| formula | symmetry | theory | result |
|---|---|---|---|
| CaTiO₃ (calcium titanium oxide) | P2₁/c, #14 | r²SCAN | net spin moment 0.00 μ_B/atom |
| HgIn2Te2 | R-3m | r²SCAN+rVV10 | heat of formation -0.25 eV/atom |
| BiRhSe | P2₁3, #198 | r²SCAN | atomic volume 21.2 Å³ per atom |
| AgPb₂(PO₄)₂ | P-1, #2 | r²SCAN | calculated min. direct gap 0.91 eV |